DFT results

amorphous phase of In-Ga-Zn-O with 2:3:1 cation stoichiometry, Ga atom (with a share of the trapped electrons; neighbours O at 1.87, 1.91 and 1.94 Å; nearest metal Ga at 2.39 Å; 4.64 Å from the defect) at interstitial H (charge -1; as a hydroxyl; nearest metals Ga at 2.3 Å, Zn at 2.5 Å, In at 2.6 Å, Ga at 3.1 Å and In at 3.1 Å)
functional: r²SCAN
remark: not checked against measurements; a learned potential made the glass; metals trap two of the electrons, and in HSE06 such forms are almost never as stable as charge +1; includes a lasting rearrangement of the glass; without the cell's charged background, about 0.2 eV higher per unit of positive charge; with the core hole its sign may differ
initial-state Ga 1s binding-energy shift (relative to its element's mean in the defect-free film): 0.12 eV
initial-state Ga 1s binding-energy shift (relative to the same atom without the defect): -0.41 eV